## HfZrAg₂ (space group P4mm, no. 99)
r²SCAN results
volume per atom: 20 Å³ per atom

## Pb₃O₂(OH)₂ (space group R3c, no. 161), (112̄0) surface plane
r²SCAN+rVV10 results
EA (semi-local DFT): 2.73 eV
VBM depth below vacuum (semi-local functional): 5.05 eV

## LiHf₄Ta₁₄Re₁₆Bi₄ (space group P4/mmm, no. 123)
r²SCAN, for its lowest face results
surface energy: 0.24 J m⁻²
Φ: 2.37 eV

## FeAsO₃ (space group Pnma, no. 62)
r²SCAN+U results
volume per atom: 11 Å³ per atom

## Fe2Ni6P (space group Cmmm)
LDA results
shear modulus μ: 98 GPa
Young's modulus: 258 GPa

## Ti₂SnSb₃ (space group Fmm2, no. 42)
r²SCAN results
E_form: -0.4 eV/atom

## ZrNi₄In (space group F4̄3m, no. 216)
r²SCAN results
density: 9.06 g/cc
energy relative to competing phases: -13 meV atom⁻¹
cohesion energy: 4.83 eV/atom
density of states at the Fermi energy: 0.79 per eV per atom

## Pt2Nb4N3 (space group R-3m)
r²SCAN results
magnetization M: 0.0 Bohr magnetons per atom

## HfSnSe₃ (space group Pnma, no. 62), (100) surface plane
r²SCAN+rVV10 results
surface formation energy: 0.3 J m⁻²

## Ba2SrMgSi2O8 (space group P-3m1), (11-20) surface
r²SCAN results
surface formation energy: 0.8 J m⁻²

## Li₂InRhF₈ (space group P2₁2₁2, no. 18)
r²SCAN results
shear modulus μ: 40 GPa
Young's modulus: 104 GPa

## Ca2MoTc2O12 (space group C2/c)
r²SCAN results
magnetization M: 0.0 Bohr magnetons per atom

## Y₂AgAlO₅ (space group P6̄m2, no. 187)
r²SCAN results
magnetization M: 0.0 Bohr magnetons per atom

## NdCo2Al (space group C2/m)
r²SCAN results
density: 7.07 g/cc
energy relative to competing phases: 98 meV atom⁻¹
density of states at the Fermi energy: 0.60 per eV per atom

## CoRu₃ (space group P6₃/mmc, no. 194)
r²SCAN results
density: 11.77 g/cc
energy relative to competing phases: 128 meV atom⁻¹
cohesion energy: 5.78 eV/atom
density of states at the Fermi energy: 0.99 per eV per atom

## NiTe2 (space group P63/mmc)
r²SCAN results
density: 7.15 g/cc
energy relative to competing phases: 62 meV atom⁻¹
cohesion energy: 3.23 eV/atom
density of states at the Fermi energy: 0.54 per eV per atom
lab value: NiTe2 (melonite, P-3m1): density = 7.58 g/cm³ (298 K, X-ray cell volume)